Computed values

With r2SCAN+rVV10, we obtain for a neutral S-on-W antisite (next to 6 Te) in W2STe3 in Pmn21 (24-atom cell) a mean outward shift of the defect site's first shell of neighbours of 0.271 Å and a largest shift of a host atom of 0.545 Å.